Computed values

With r2SCAN+rVV10, we obtain for monoclinic VO3 (space group C2/m) a V 3d PDOS per atom integrated over occupied states of 2.9, a V 3d-band center vs. VBM (occupied states) of -4.93 eV, an O 2p PDOS per atom integrated over occupied states of 4.5 and an O 2p-band center vs. VBM (occupied states) of -4.20 eV.
With r²SCAN, we obtain for trigonal K2Al2As2O7 (space group P-3m1) an As 4p PDOS per atom integrated over occupied states of 1.8, an As 4p-band center vs. VBM (occupied states) of -3.37 eV, an O 2p PDOS per atom integrated over occupied states of 5.1 and an O 2p-band center vs. VBM (occupied states) of -2.50 eV.
Calculations on orthorhombic Mo3AlB4 (space group Pmmm) with r²SCAN yield a Mo 4d PDOS per atom integrated over occupied states of 5.3, a band center ε_4d − EF of occupied Mo states of -3.76 eV, an Al 3p PDOS per atom integrated over occupied states of 1.9, a band center ε_3p − EF of occupied Al states of -4.42 eV, a B 2p PDOS per atom integrated over occupied states of 2.4 and a band center ε_2p − EF of occupied B states of -6.18 eV.
Calculations on cubic Cs2PdH6 (space group Fm-3m) with r²SCAN yield a Cs 5p PDOS per atom integrated over occupied states of 6.0, a Cs 5p-band center vs. VBM (occupied states) of -6.81 eV, a Pd 4d PDOS per atom integrated over occupied states of 9.0, a Pd 4d-band center vs. VBM (occupied states) of -2.05 eV, a H 1s PDOS per atom integrated over occupied states of 1.3 and a H 1s-band center vs. VBM (occupied states) of -1.17 eV.
With r²SCAN, we obtain for tetragonal PmZnSbO (space group P4/nmm) a Pm 5d PDOS per atom integrated over occupied states of 1.4, a Pm 5d-band center vs. VBM (occupied states) of -4.70 eV, a Zn 3d PDOS per atom integrated over occupied states of 10, a Zn 3d-band center vs. VBM (occupied states) of -7.87 eV, a Sb 5s PDOS per atom integrated over occupied states of 1.7 and a Sb 5s-band center vs. VBM (occupied states) of -9.62 eV.
Calculations on TiIrZnGa (space group F-43m) with r²SCAN yield a Ti 3d PDOS per atom integrated over occupied states of 3.1, a Ti 3d-band center vs. VBM (occupied states) of -2.15 eV, an Ir 5d PDOS per atom integrated over occupied states of 8.1, an Ir 5d-band center vs. VBM (occupied states) of -3.22 eV, a Zn 3d PDOS per atom integrated over occupied states of 9.9 and a Zn 3d-band center vs. VBM (occupied states) of -8.00 eV.
Calculations on K3TlNp2Te6 (space group C2/m) with r2SCAN+rVV10 yield a Np 5f PDOS per atom integrated over occupied states of 4.0, a band center ε_5f − EF of occupied Np states of -0.85 eV, a Te 5s PDOS per atom integrated over occupied states of 1.7, a band center ε_5s − EF of occupied Te states of -10.15 eV, a Te 5p PDOS per atom integrated over occupied states of 4.6 and a band center ε_5p − EF of occupied Te states of -1.68 eV.
With r²SCAN, we obtain for Sr2Zn3Ga2 (space group C2/m) a Zn 3d PDOS per atom integrated over occupied states of 10, a band center ε_3d − EF of occupied Zn states of -7.51 eV, a Ga 4s PDOS per atom integrated over occupied states of 1.6, a band center ε_4s − EF of occupied Ga states of -5.97 eV, a Ga 4p PDOS per atom integrated over occupied states of 3.2 and a band center ε_4p − EF of occupied Ga states of -2.07 eV.
Calculations on Ba4ScPu3O12 (space group C2/m) with r2SCAN+U yield a Pu 5f PDOS per atom integrated over occupied states of 4.8, a Pu 5f-band center vs. VBM (occupied states) of -1.56 eV, an O 2p PDOS per atom integrated over occupied states of 4.9 and an O 2p-band center vs. VBM (occupied states) of -2.74 eV.
With r²SCAN, we obtain for tetragonal LaYIr2P2O2 (space group P4mm) a La 5d PDOS per atom integrated over occupied states of 1.4, a band center ε_5d − EF of occupied La states of -4.75 eV, a La 4f PDOS per atom integrated over occupied states of 0.3, a band center ε_4f − EF of occupied La states of -3.71 eV, an Y 4d PDOS per atom integrated over occupied states of 1.4 and a band center ε_4d − EF of occupied Y states of -4.82 eV.
With r2SCAN+rVV10, we obtain for orthorhombic Cs2PdTeS (space group Imm2) a Cs 5p PDOS per atom integrated over occupied states of 6.0, a Cs 5p-band center vs. VBM (occupied states) of -8.95 eV, a Pd 4d PDOS per atom integrated over occupied states of 9.2, a Pd 4d-band center vs. VBM (occupied states) of -2.31 eV, a Te 5s PDOS per atom integrated over occupied states of 1.8 and a Te 5s-band center vs. VBM (occupied states) of -10.71 eV.
Calculations on rhombohedral Li3Mg5GeBi3 (space group R3m) with r2SCAN+rVV10 yield a Ge 4s PDOS per atom integrated over occupied states of 1.7, a Ge 4s-band center vs. VBM (occupied states) of -8.28 eV, a Ge 4p PDOS per atom integrated over occupied states of 4.6, a Ge 4p-band center vs. VBM (occupied states) of -1.96 eV, a Bi 6s PDOS per atom integrated over occupied states of 1.8 and a Bi 6s-band center vs. VBM (occupied states) of -10.70 eV.